Relaxed structures from a DFT study of CH2CN adsorbed on Al/Ru-terminated RuAl(110)

They can include metastable forms and reference structures, such as a clean host or a free molecule. Learned potentials proposed many of the starting structures, and made any amorphous part.

A slab (Al32C2H2NRu32), relaxed in rev-vdW-DF2 with the first 32 atoms held:
69
Lattice="10.3674 0 0 -3.4558 9.7744 0 0 0 22.5" pbc="T T F"
Ru 0.864 1.222 6
Al 3.456 1.222 6
Ru 6.048 1.222 6
Al 8.639 1.222 6
Al 0 3.665 6
Ru 2.592 3.665 6
Al 5.184 3.665 6
Ru 7.776 3.665 6
Ru -0.864 6.109 6
Al 1.728 6.109 6
Ru 4.32 6.109 6
Al 6.912 6.109 6
Al -1.728 8.553 6
Ru 0.864 8.553 6
Al 3.456 8.553 6
Ru 6.048 8.553 6
Al 0 0 8.116
Ru 2.592 0 8.116
Al 5.184 0 8.116
Ru 7.776 0 8.116
Ru -0.864 2.444 8.116
Al 1.728 2.444 8.116
Ru 4.32 2.444 8.116
Al 6.912 2.444 8.116
Al -1.728 4.887 8.116
Ru 0.864 4.887 8.116
Al 3.456 4.887 8.116
Ru 6.048 4.887 8.116
Ru -2.592 7.331 8.116
Al 0 7.331 8.116
Ru 2.592 7.331 8.116
Al 5.184 7.331 8.116
Ru 0.868 1.219 10.202
Al 3.453 1.217 10.234
Ru 6.038 1.227 10.208
Al 8.64 1.232 10.206
Al 0.005 3.658 10.19
Ru 2.591 3.659 10.208
Al 5.178 3.682 10.213
Ru 7.765 3.674 10.212
Ru -0.858 6.118 10.207
Al 1.733 6.104 10.209
Ru 4.332 6.112 10.248
Al 6.907 6.12 10.244
Al -1.74 8.543 10.178
Ru 0.856 8.554 10.209
Al 3.438 8.562 10.2
Ru 6.045 8.553 10.243
Al -1.637 4.861 12.24
Al 10.313 0.013 12.32
Ru 7.696 0.081 12.286
Ru -0.811 2.444 12.293
Ru 4.359 2.465 12.302
Ru 0.902 4.815 12.294
Al 3.45 4.901 12.334
Ru 2.528 7.358 12.298
Al 5.012 7.472 12.319
Ru -0.927 9.645 12.289
Al 5.108 0.022 12.366
Al 1.798 2.358 12.353
Al 6.951 2.493 12.351
Ru 6.064 4.892 12.441
Al 0.033 7.246 12.367
Ru -2.538 7.285 12.448
N 6.162 6.774 13.618
C 7.164 5.964 13.928
C 6.998 4.708 14.57
H 7.88 4.103 14.79
H 6.158 4.592 15.259

A slab (Al32C2H2NRu32), relaxed in rev-vdW-DF2 with the first 32 atoms held:
69
Lattice="10.3674 0 0 -3.4558 9.7744 0 0 0 22.5" pbc="T T F"
Ru 0.864 1.222 6
Al 3.456 1.222 6
Ru 6.048 1.222 6
Al 8.639 1.222 6
Al 0 3.665 6
Ru 2.592 3.665 6
Al 5.184 3.665 6
Ru 7.776 3.665 6
Ru -0.864 6.109 6
Al 1.728 6.109 6
Ru 4.32 6.109 6
Al 6.912 6.109 6
Al -1.728 8.553 6
Ru 0.864 8.553 6
Al 3.456 8.553 6
Ru 6.048 8.553 6
Al 0 0 8.116
Ru 2.592 0 8.116
Al 5.184 0 8.116
Ru 7.776 0 8.116
Ru -0.864 2.444 8.116
Al 1.728 2.444 8.116
Ru 4.32 2.444 8.116
Al 6.912 2.444 8.116
Al -1.728 4.887 8.116
Ru 0.864 4.887 8.116
Al 3.456 4.887 8.116
Ru 6.048 4.887 8.116
Ru -2.592 7.331 8.116
Al 0 7.331 8.116
Ru 2.592 7.331 8.116
Al 5.184 7.331 8.116
Ru 0.858 1.229 10.236
Al 3.443 1.199 10.212
Ru 6.041 1.237 10.245
Al 8.63 1.215 10.192
Al 0.011 3.683 10.182
Ru 2.597 3.653 10.193
Al 5.164 3.676 10.156
Ru 7.758 3.658 10.244
Ru -0.874 6.119 10.209
Al 1.727 6.108 10.203
Ru 4.315 6.119 10.214
Al 6.906 6.117 10.249
Ru 0.867 8.548 10.217
Ru 6.063 8.55 10.208
Al -1.728 8.554 10.23
Al 3.453 8.566 10.217
Ru -0.701 2.36 12.247
Ru 4.454 2.421 12.246
Ru 7.757 0.085 12.301
Al -1.554 4.807 12.258
Ru 0.939 4.859 12.29
Al 3.471 4.861 12.309
Ru 2.565 7.314 12.304
Al 5.124 7.417 12.293
Ru -0.86 9.74 12.323
Al 1.877 2.424 12.356
Ru 5.96 4.962 12.352
Al -0.02 7.294 12.356
Ru 7.765 7.256 12.449
Al 1.723 9.738 12.387
Al 6.925 9.684 12.362
Al 7.05 2.567 12.526
N 7.518 4.188 13.684
C 7.168 5.464 13.884
C 7.591 6.586 14.614
H 6.835 7.284 14.975
H -1.892 6.483 15.251

A slab (Al32C2H2NRu32), relaxed in rev-vdW-DF2 with the first 32 atoms held:
69
Lattice="10.3674 0 0 -3.4558 9.7744 0 0 0 22.5" pbc="T T F"
Ru 0.864 1.222 6
Al 3.456 1.222 6
Ru 6.048 1.222 6
Al 8.639 1.222 6
Al 0 3.665 6
Ru 2.592 3.665 6
Al 5.184 3.665 6
Ru 7.776 3.665 6
Ru -0.864 6.109 6
Al 1.728 6.109 6
Ru 4.32 6.109 6
Al 6.912 6.109 6
Al -1.728 8.553 6
Ru 0.864 8.553 6
Al 3.456 8.553 6
Ru 6.048 8.553 6
Al 0 0 8.116
Ru 2.592 0 8.116
Al 5.184 0 8.116
Ru 7.776 0 8.116
Ru -0.864 2.444 8.116
Al 1.728 2.444 8.116
Ru 4.32 2.444 8.116
Al 6.912 2.444 8.116
Al -1.728 4.887 8.116
Ru 0.864 4.887 8.116
Al 3.456 4.887 8.116
Ru 6.048 4.887 8.116
Ru -2.592 7.331 8.116
Al 0 7.331 8.116
Ru 2.592 7.331 8.116
Al 5.184 7.331 8.116
Ru 0.861 1.227 10.208
Al 3.442 1.219 10.18
Ru 6.046 1.234 10.225
Al 8.643 1.221 10.203
Al -0.008 3.668 10.207
Ru 2.598 3.674 10.242
Al 5.166 3.656 10.212
Ru 7.758 3.671 10.229
Ru -0.867 6.114 10.205
Al 1.715 6.116 10.203
Ru 4.312 6.097 10.248
Al 6.912 6.127 10.179
Al -1.729 8.558 10.231
Ru 0.859 8.555 10.201
Al 3.457 8.557 10.205
Ru 6.049 8.556 10.211
Ru 2.644 0.064 12.306
Ru -0.836 2.41 12.298
Al 6.989 2.391 12.34
Al 1.707 2.478 12.327
Ru 0.812 4.925 12.296
Al 5.173 7.322 12.333
Ru 7.757 7.269 12.294
Al -0.038 7.378 12.345
Ru 2.562 7.357 12.293
Al 1.775 9.759 12.344
Ru 4.354 9.76 12.3
Ru 4.353 2.372 12.355
Ru 6.101 4.816 12.357
Al -1.706 4.852 12.367
Al 3.325 4.967 12.388
Al -3.404 9.731 12.358
N 4.502 4.038 13.534
C 5.63 4.173 14.256
C 6.012 3.95 15.519
H 7.032 4.151 15.838
H 5.298 3.565 16.251

A slab (Al32C2H2NRu32), relaxed in rev-vdW-DF2 with the first 32 atoms held:
69
Lattice="10.3674 0 0 -3.4558 9.7744 0 0 0 22.5" pbc="T T F"
Ru 0.864 1.222 6
Al 3.456 1.222 6
Ru 6.048 1.222 6
Al 8.639 1.222 6
Al 0 3.665 6
Ru 2.592 3.665 6
Al 5.184 3.665 6
Ru 7.776 3.665 6
Ru -0.864 6.109 6
Al 1.728 6.109 6
Ru 4.32 6.109 6
Al 6.912 6.109 6
Al -1.728 8.553 6
Ru 0.864 8.553 6
Al 3.456 8.553 6
Ru 6.048 8.553 6
Al 0 0 8.116
Ru 2.592 0 8.116
Al 5.184 0 8.116
Ru 7.776 0 8.116
Ru -0.864 2.444 8.116
Al 1.728 2.444 8.116
Ru 4.32 2.444 8.116
Al 6.912 2.444 8.116
Al -1.728 4.887 8.116
Ru 0.864 4.887 8.116
Al 3.456 4.887 8.116
Ru 6.048 4.887 8.116
Ru -2.592 7.331 8.116
Al 0 7.331 8.116
Ru 2.592 7.331 8.116
Al 5.184 7.331 8.116
Ru 0.865 1.222 10.209
Al 3.454 1.231 10.209
Ru 6.049 1.221 10.206
Al 8.639 1.212 10.204
Ru 7.765 3.648 10.191
Al 0 3.666 10.226
Ru 2.578 3.675 10.232
Al 5.175 3.664 10.208
Al 1.727 6.109 10.226
Ru 4.32 6.108 10.209
Al 6.912 6.12 10.224
Al -1.738 8.549 10.223
Ru 6.054 8.548 10.214
Ru 0.877 8.568 10.19
Al 3.465 8.557 10.203
Ru -0.868 6.112 10.254
Ru 2.614 0.017 12.289
Al 5.187 0.016 12.341
Ru 7.773 0.001 12.307
Ru 4.318 2.446 12.3
Al 6.9 2.434 12.341
Ru 9.48 2.385 12.288
Al 8.616 4.797 12.282
Ru 6.04 4.86 12.289
Al 5.219 7.322 12.316
Al 0.078 7.384 12.281
Ru 2.64 7.375 12.288
Al -3.438 9.745 12.316
Al 1.717 2.424 12.353
Ru 0.894 4.867 12.448
Al 3.471 4.906 12.353
Ru -2.546 7.299 12.403
N -1.379 6.476 13.77
C -0.323 5.732 13.858
C 0.648 5.046 14.633
H 0.344 4.131 15.147
H 1.412 5.638 15.143

A slab (Al32C2H2NRu32), relaxed in rev-vdW-DF2 with the first 32 atoms held:
69
Lattice="10.3674 0 0 -3.4558 9.7744 0 0 0 22.5" pbc="T T F"
Ru 0.864 1.222 6
Al 3.456 1.222 6
Ru 6.048 1.222 6
Al 8.639 1.222 6
Al 0 3.665 6
Ru 2.592 3.665 6
Al 5.184 3.665 6
Ru 7.776 3.665 6
Ru -0.864 6.109 6
Al 1.728 6.109 6
Ru 4.32 6.109 6
Al 6.912 6.109 6
Al -1.728 8.553 6
Ru 0.864 8.553 6
Al 3.456 8.553 6
Ru 6.048 8.553 6
Al 0 0 8.116
Ru 2.592 0 8.116
Al 5.184 0 8.116
Ru 7.776 0 8.116
Ru -0.864 2.444 8.116
Al 1.728 2.444 8.116
Ru 4.32 2.444 8.116
Al 6.912 2.444 8.116
Al -1.728 4.887 8.116
Ru 0.864 4.887 8.116
Al 3.456 4.887 8.116
Ru 6.048 4.887 8.116
Ru -2.592 7.331 8.116
Al 0 7.331 8.116
Ru 2.592 7.331 8.116
Al 5.184 7.331 8.116
Ru 0.856 1.228 10.209
Al 3.442 1.236 10.199
Ru 6.048 1.209 10.248
Al 8.622 1.223 10.214
Al 0.003 3.668 10.235
Ru 2.587 3.673 10.208
Al 5.189 3.662 10.209
Ru 7.78 3.669 10.209
Ru -0.859 6.105 10.201
Al 1.734 6.125 10.177
Ru 4.314 6.101 10.207
Al 6.92 6.108 10.19
Al -1.738 8.547 10.206
Ru 0.862 8.556 10.243
Al 3.443 8.553 10.244
Ru 6.035 8.56 10.212
Al 5.236 7.255 12.24
Ru 2.488 0.05 12.285
Al 4.993 0.116 12.318
Al 6.895 2.445 12.334
Ru 9.496 2.398 12.304
Ru 4.272 2.495 12.299
Ru 6.128 4.877 12.293
Ru 0.965 4.991 12.288
Ru 7.79 7.281 12.294
Al -0.033 7.38 12.319
Al 1.681 2.509 12.367
Al -1.624 4.85 12.353
Al 3.548 4.884 12.366
Ru 2.65 7.294 12.448
Al 6.879 9.719 12.353
Ru 4.319 9.756 12.442
N 2.576 9.037 13.618
C 3.673 8.361 13.928
C 4.799 8.936 14.573
H 5.665 8.307 14.791
H 4.627 9.767 15.261
